Computed values

[AM05] ordered Sn0.5Si0.5O2 (F-43m): mean electron mass = 0.45 electron masses
[GLLB-SC] Ti3Pt3Ge2Si (I-4m2), (001)-plane biaxial strain: +4.5% (remark: doubtful): mean electron mass = 0.50 electron masses
[PBE] Sr2TiSnO6 (I4/m): mean electron mass = 0.58 electron masses
[PBE] ordered PbS0.2Se0.4Te0.4 (R3m) (remark: doubtful): mean electron mass = 0.13 electron masses
[PBE] ScInO3 (R32), under biaxial strain of +3% in the (0001) plane, other dimensions fixed: mean electron mass = 0.31 electron masses
[PBE+D3(BJ)] Al4Te2SeS (P3m1), -2% uniaxial strain along [1-100]: mean electron mass = 0.42 electron masses
[LDA] CdTeMoO6, sheet, +1.5% biaxial strain in its plane: mean electron mass = 1.11 electron masses
[PBEsol] BaPbHf2O6 (Amm2): mean electron mass = 0.96 electron masses
[PBEsol+D3] Ca2ZnO2Cl2 (I4/mmm): mean electron mass = 0.74 electron masses
[r²SCAN+rVV10] ordered Mg0.5Zn0.5O (P3m1), (0001)-plane biaxial strain: +1.6%: mean electron mass = 0.31 electron masses
[PBE+D3(BJ)] Sb2SSeI2 (Pmn2_1), (001)-plane biaxial strain: -1% (remark: doubtful: the k-points may have missed a band edge, or a crossing of bands): mean electron mass = 0.32 electron masses
[PBE+D3(BJ)] In3Ga5TeSe7 (Cm): mean electron mass = 0.09 electron masses
[PBE] HfGeSiS6 (P2) (remark: doubtful): mean electron mass = 1.04 electron masses
[PBE] AsFeO3 (R3m): mean electron mass = 4.63 electron masses
[AM05] Au2O3 (Fdd2), +2.4% [001] uniaxial strain: mean electron mass = 0.98 electron masses
[PBEsol] TaIrO4 (P21/c), at 20 GPa (remark: doubtful: the gap is so narrow that the bands may be inverted): mean electron mass = 0.99 electron masses